clean C54-TiSi₂(001) relative to a-SiO₂ with a surface coverage of 4.1 OH nm⁻², initial uptake of HfCl4 after the inhibitor bis(dimethylamino)dimethylsilane (100 Pa; a layer with a one-molecule gap in each cell wherever it stays), precursor at 10 Pa
functional: transition-state theory on r2SCAN+rVV10 (no better than guessing on published processes)
remark: this method missed its lab check on sticking probabilities; first steps on ideal surfaces, not a film's selectivity; one patch of a glass that a learned potential made; the slab has a lower form; this approach missed its lab check on selectivity; uptake on SiO2 may be too high; uptake on TiSi2(001) may be too high
log10 of the uptake rate on TiSi₂(001) over that on SiO₂ at 150 °C: 0.1
log10 of the uptake rate on TiSi₂(001) over that on SiO₂ at 250 °C: 0.5
log10 of the uptake rate on TiSi₂(001) over that on SiO₂ at 350 °C: 1.1